Simulation summary

At the DFT (r2SCAN) level, MgIn2Cl4 (C2/m) shows a formation energy of -1.48 eV per atom.
At the rVV10 level, BaGaAlSe4 (P4/nbm) (+0.75% equibiaxial strain in (001)) shows a volume of 29.9 Å³ per atom.
According to DFT (r2SCAN), CsCl-type InLa (Pm-3m) has a volume of 31.0 Å³ per atom.
According to DFT (PBEsol), MgZn2F6 (P-31m) (external pressure of 12 GPa) (remark: without LO-TO splitting) has a highest zone-center phonon of 540 cm⁻¹.
According to LAK, Zr3AlC (Pm-3m) has a formation energy of -0.60 eV per atom.
According to DFT (PBEsol), Al4PAs2Sb (I-4) has a bulk modulus of 70 GPa.
At the DFT (PBEsol) level, Pd3AgCu2 (P-3m1) shows a volume of 13.9 Å³ per atom.
At the DFT (r2SCAN) level, Ag3In2GaO6 (C2/m) shows a density of 7.199 g/cm³, a mean distance to the nearest neighbour of 2.060 Å, a lattice constant a of 5.521 Å, a lattice constant b of 9.571 Å, a lattice constant c of 6.544 Å and a β of the conventional cell of 106.4 °.